Calculated properties

1. Ru₄SiGe [No. 26]: r2SCAN θ_D from elastic constants 439.9 K
2. Lu₃CaSe₄ [No. 65]: optB88-vdW θ_D from elastic constants 253.4 K
3. Ge₃Si₃C₄ [No. 44]: PET-OMat-S (machine-learned potential) θ_D from elastic constants 637.6 K
4. MgYNO [Pca21]: r2SCAN θ_D from elastic constants 594.5 K
5. CaCu2Ga [R-3m]: HSE06 θ_D from elastic constants 306.9 K
6. Cu₅Ta [No. 12]: MACE-MPA-0 (machine-learned potential) θ_D from elastic constants 271.2 K
7. CoRh₂Nb [No. 123]: HSE06 θ_D from elastic constants 531.1 K
8. PdZrSc₂ [No. 123]: vdW-DF-cx θ_D from elastic constants 338.8 K
9. SnBa₃O₄ [No. 25]: PBEsol θ_D from elastic constants 272.1 K
10. Ir₄Ru₅Nb₃ [No. 47], cell parameters taken from Nb₃Ru₅Co₄: r2SCAN θ_D from elastic constants 519.0 K
11. ScC₂ [No. 12]: r2SCAN θ_D from elastic constants 660.7 K
12. β-mercury sulfide [No. 216]: rev-vdW-DF2 θ_D from elastic constants 150.6 K [experimental value: HgS (phase not stated): Debye temperature = 152 K (calorimetric, extrapolated to 0 K)]